Calculated properties

compound; system; method; remark; result
wurtzite Ga₀.₇₅Sc₀.₂₅N containing 25 at.% aluminum relative to total cations; stress-free, one quasi-random Ga24Sc12Al12N48 cell, single domain; r²SCAN+rVV10; not checked against measurements; "elastic tensor component C11 312 GPa; elastic tensor component C12 145 GPa; elastic tensor component C13 123 GPa; elastic tensor component C33 264 GPa; elastic tensor component C44 88 GPa"
W(001)/o-Hf₀.₅Zr₀.₅O₂/W(001) heterostructure with excess O at an areal density of 6.0 nm⁻²; "W atom (bonded to 2 O at 1.98 to 2.13 Å and 7 W at 2.70 to 3.27 Å; in the electrode's outer plane that the polarization points away from) in a stack"; r2SCAN; "one small model of the interface; the stack has a lower, rebuilt form"; W Bader charge (ground state) 0.90 e
bare rutile TiO2(110); ordered monolayer of the phosphonic acid C8H19O3P (R-PO(OH)2 → RPO3H* + H*, R = octyl, H* on a surface anion); optB88-vdW on rev-vdW-DF2 geometries; "this kind of calculation missed its lab check; sensitive to the slab's thickness; at one density or more, not every molecule is bonded to the surface; at one density or more, protons moved, so the layer isn't quite the equation's product"; surface coverage that minimizes the energy per molecule (out of 2.61, 3.49 and 5.23) 2.61 molecules/nm²
reaction Ru(EtCp)2(g) + 4 chd(g) → Ru(s) + 19/3 C6H6(g) + 6 H2(g); chd: 1,3-cyclohexadiene; optB88-vdW//rev-vdW-DF2; this method missed its lab check, putting depositions too far uphill; "ΔE_elec of reaction -0.36 eV; Gibbs free energy change at 200 °C for gaseous reactants and products each at 1 bar -5.84 eV; Gibbs free energy change at 300 °C for gaseous reactants and products each at 1 bar -6.72 eV; Gibbs free energy change at 400 °C for gaseous reactants and products each at 1 bar -7.62 eV"